DFT results

CuFrLi<sub>2</sub>Na<sub>2</sub>P<sub>2</sub> (C2/m)
functional: GGA-PBEsol
remark: doubtful: the cell and its end members may not have kept one structure
formation energy referenced to the R-3m phases of FrNa<sub>2</sub>Cu<sub>3</sub>P<sub>2</sub> and FrNa<sub>2</sub>Li<sub>3</sub>P<sub>2</sub>: -10.51 meV per atom